Compound; Symmetry; System; Theory; Remark; Result; experiment
ReSeTe; -; S substituting for Se (site 1 of 2) in a sheet, 1 in 12; r2SCAN+SOC; doubtful: it includes the strain energy of another functional's geometry; substitutional energy -0.38 eV; -
Ca2Ge3O8; C2/m; (110) surface, 15.4 Å thick film; OFR2; doubtful: it includes the strain energy of another functional's geometry; surface formation energy 1.02 J/m2; -
HfRhNiZn intermetallic; I-4m2; (100) surface, 10.1 Å thick film; r2SCAN+rVV10; -; surface formation energy 2.40 J/m2; -
Cs3K3As2 (cesium potassium arsenide); R-3m; -; r2SCAN; -; formation energy -0.27 eV atom⁻¹; -
NaLiBe2P2 (sodium lithium beryllium phosphide); P-3m1; -; r2SCAN; -; elastic Debye temperature θD 626.3 K; -
YAgSe2; P-3m1; (11-20) surface, 12.1 Å film; MS-PBEl; -; E_vac − E_CBM 3.54 eV; -
CaGa4 intermetallic; C2/m; (010) surface, 6.1 Å thick film; r2SCAN; -; "average distance from each atom to its closest neighbor 2.611 Å; z_max − z_min of the slab's atomic positions 4.989 Å; shortest nearest-neighbor distance 2.443 Å"; -
CaHf3Pd12 intermetallic; P4/mmm; neutral hafnium vacancy defect (site 2 of 2), simulation box of 32 atoms; r2SCAN; -; near-Fermi-level density of states (DOS, window half-width ≈ 0.4 eV) 0.528 states/eV per atom; -
NaIn2I3 (sodium indium iodide); Immm; (001) surface, 21.5 Å thick film; LDA; -; E_vac − E_CBM 3.53 eV; -
CrB4 (chromium tetraboride); Pnnm; (001) surface, 4.2 Å thick film; r2SCAN+rVV10; -; surface formation energy 3.53 J/m2; -
CrWN2 (chromium tungsten nitride); R3m; (11-20) surface, 8.5 Å thick film; BEEF-vdW; not the ground state; magnetic moment per atom 0.80 μB/atom; -
FeSeS; P2_13; -; PET-OMat-S (machine-learned potential); -; volume per atom 14.5 Å3/atom; -
ZrTiSb2 (zirconium titanium antimonide); P2_1; (001) surface, 11.0 Å thick film; PET-OMat-S (machine-learned potential); -; surface formation energy 1.34 J/m2; -
MgPt3O6; Cmmm; Li substituting for Mg, 1 in 4; r2SCAN+rVV10; -; substitutional energy 2.39 eV; -
GaAl3In2P4As2; C2; -; r2SCAN+SOC; doubtful; CBM effective mass 0.32 m0; -
CoMnS3 (cobalt manganese sulfide); P2_1/m; -; r2SCAN; doubtful; volume per atom 16.3 Å3/atom; -
NaCr5Se8; C2/m; neutral Se vacancy (site 4 of 4), 28-atom cell, from the pure elements; SCAN+rVV10; doubtful: it includes the strain energy of another functional's geometry; formation energy 2.50 eV; -
Au3InGaSn intermetallic; P2_1/m; neutral gold vacancy defect (next to 3 Au, 3 Ga, 3 In and 1 Sn), 24-atom supercell, elemental reference states; OFR2; doubtful: it includes the strain energy of another functional's geometry; formation energy 1.00 eV; -
Sr2HfTiO6 (strontium hafnium titanium oxide); C2/m; neutral hafnium antisite on the strontium site, simulation box of 30 atoms; r2SCAN+rVV10; -; "total spin moment ms of the cell 2 Bohr magnetons; maximum atom-resolved spin moment 0.672 Bohr magnetons"; -
Au5Ag2 intermetallic; C2/c; -; SG4; -; near-Fermi-level density of states (DOS, window half-width ≈ 0.4 eV) 0.285 states/eV per atom; -
Ni8Sb (nickel antimonide); I4/mmm; (101) surface, 12.9 Å thick film; GAM; -; magnetic moment per atom 0.36 μB/atom; -
La2Ti13Se12 (lanthanum titanium selenide); P1; near configuration; HSE06; doubtful: it includes the strain energy of another functional's geometry; defect–defect interaction energy (negative if attractive) 0.938 eV; -
Sc2PdSi2 (scandium palladium silicide); P4/mbm; (100) surface, 12.6 Å thick film; r2SCAN+D3(BJ); -; surface formation energy 1.98 J/m2; -
LuNi intermetallic; -; (010)-oriented film, around 8 angstroms thick, outermost lutetium swapped out for lanthanum; PBEsol; -; "average distance from each atom to its closest neighbor 2.559 Å; vertical height h between the lowest and highest atoms 6.559 Å; nearest-neighbor distance between a substituted site and the rest of the film 2.756 Å"; -
CaIrNiP2 (calcium iridium nickel phosphide); I-4m2; (100) surface, 9.9 Å thick film; PBEsol; -; work function 4.04 eV; -
AuSn; Pnma; -; TM; -; calculated bandgap energy 0.00 eV; AuSn (B8_1, P63/mmc): band gap = 0 eV (a metal, no gap)
Zr2V2CuAg3Ga8; Fmm2; -; r2SCAN+D3(BJ)-ATM; doubtful: it includes the strain energy of another functional's geometry; E_mix (ref. ZrVCu2Ga4 and ZrVAg2Ga4, both P4mm) 16.15 meV/atom; -
Ta2Pt9Ag intermetallic; P4/mmm; neutral platinum vacancy defect (site 3 of 4), 24-atom supercell, elemental reference states; r2SCAN; -; formation energy 1.88 eV; -
K2PbHfSe4; P2/m; -; DD-RSH-CAM; -; "calculated maximum bandgap in the neighbourhood of the Fermi energy 1.458 eV; calculated energy gap between occupied and unoccupied states 1.458 eV"; -
GaAsO4; C2221; (110) surface, 5.0 Å film; LAK; -; calculated min. direct gap 4.399 eV; -
Fe3B2 (iron boride); P4/mbm; (101) surface, 3.8 Å thick film; r2SCAN; doubtful; work function 4.37 eV; -
Mn2SSe2; R-3m; 2D sheet, layer count 1; HSE06; doubtful: it includes the strain energy of another functional's geometry; formation energy -0.71 eV atom⁻¹; -